DFT results

| compound | symmetry | system | theory | remark | result |
|---|---|---|---|---|---|
| Ca2IrPd3Sn4 | #115 | point defect Sr_Ca, 1 in 8 | GGA-PBEsol | - | density of states within about 0.4 eV of the Fermi level 0.460 states/eV per atom |
| Rh2NiGa3 | #123 | neutral point defect V_Rh, 24-atom cell, from the pure elements | DFT-LDA | doubtful: it includes the strain energy of another functional's geometry | defect formation energy 1.48 eV |
| Cu2ZrS3 | #11 | 2D form, 3 layers | r2SCAN+D3(BJ) | - | ionization potential 5.47 eV |
| PtN2 (platinum pernitride) | #205 | point defect Ru_Pt, 1 in 8 | r²SCAN | - | substitution energy 0.80 eV |
| Y2Pd3CuGa4 | #115 | neutral point defect V_Pd (4-fold site), 30-atom cell, from the pure elements | HSE | doubtful: it includes the strain energy of another functional's geometry | defect formation energy 1.50 eV |
| Cu5Al4 | #139 | - | optB88-vdW | - | density of states within about 0.4 eV of the Fermi level 0.310 states/eV per atom |
| SrSnS2 | P21/m | (010) surface, 8.3 Å film | HSE | - | calculated smallest direct gap 1.972 eV |
| Fe4Rh4Ni5 | P-1 | neutral Ni vacancy (next to 5 Fe, 4 Ni and 3 Rh), 26-atom cell | GGA-PBEsol | - | density of states within about 0.4 eV of the Fermi level 1.174 states/eV per atom; spin polarisation near the Fermi level -15.75 %; net spin moment of the cell 31.8 μB; largest spin moment on one atom 2.873 μB |
| BaGa2Ge2 | I4/mmm | (100) surface, 4.5 Å film | r2SCAN+D3(BJ)-ATM | - | surface energy 0.73 J/m² |
| NbWO4 | #109 | (110) surface plane, 7.3 Å film | GGA-PBEsol | - | surface energy 1.39 J/m² |
| CeAu4Zn2 | I4/mmm | (100) surface, 3.5 Å film | GGA-PBEsol | - | mean distance to the nearest neighbour 2.804 Å; distance between the film's outermost nuclei 2.785 Å; shortest distance between two atoms 2.593 Å |
| VGeO4 | I41md | - | mBEEF | doubtful | mean electron mass 2.66 electron masses |
| PtNiCu3 | Imm2 | (010) surface, 3.5 Å film | PBEsol+SOC | doubtful: it includes the strain energy of another functional's geometry | surface energy 2.00 J/m² |
| L12 trinickel aluminide | - | point defect Fe_Al, 25% Fe | r²SCAN | - | density of states within about 0.4 eV of the Fermi level 0.571 states/eV per atom; spin polarisation near the Fermi level -53.11 %; net spin moment of the cell 7.909 μB; largest spin moment on one atom 3.196 μB |
| YNi2SiP | #107 | (100) surface plane, 3.9 Å film | r²SCAN | - | surface energy 1.74 J/m² |
| VSnS4 | P2/c | sheet, 1 layer | rVV10 | - | largest spin moment on one atom 0.936 μB |
| rutile tin dioxide | #136 | point defect Pd_Sn, 1 in 8 | r²SCAN | - | substitution energy 4.56 eV |
| La2Ag3InAl4 | #115 | point defect Li_Ag (5-fold site), 1 in 12 | HSE | - | substitution energy 0.67 eV |
| InBiS2 | C2/m | (010) surface, 7.4 Å film | HISS | - | calculated smallest direct gap 0.595 eV |
| Ti4NbC3N2 | #166 | - | HSE03 | - | density of states within about 0.4 eV of the Fermi level 0.251 states/eV per atom |
| InGeI3 | #63 | neutral point defect V_I (site 2 of 2), 30-atom cell | r²SCAN | doubtful | net spin moment of the cell 0.500 μB; largest spin moment on one atom 0.055 μB |
| TiAgIn | #12 | (100) surface plane, 14.3 Å film | r²SCAN | - | net moment 0.41 μB per atom |
| B3P2Sb | #156 | neutral point defect V_P (site 4 of 4), 48-atom cell | r²SCAN | doubtful: the cell, or its vacuum, may be too small for this result | mean outward shift of the defect site's first shell of neighbours 0.690 Å; largest shift of a host atom 0.855 Å |
| Zr2PS2 | #166 | - | r2SCAN+D3(BJ) | - | density of states within about 0.2 eV of the Fermi level 0.377 states/eV per atom |